First-principles data

6R-tantalum diselenide (space group #160), under biaxial strain of +0.5% in the (0001) plane by r2SCAN+rVV10 -> density of electronic states g(E) within roughly 0.2 eV on either side of the Fermi level 0.605 states/eV per atom, ΔE vs. the undeformed cell 0.695 meV/atom, average in-plane stress (tensile positive) 0.981 GPa
C12H8N2Te4 (space group #2) by r2SCAN+D3(BJ) -> density of electronic states g(E) within roughly 0.4 eV on either side of the Fermi level 0.086 states/eV per atom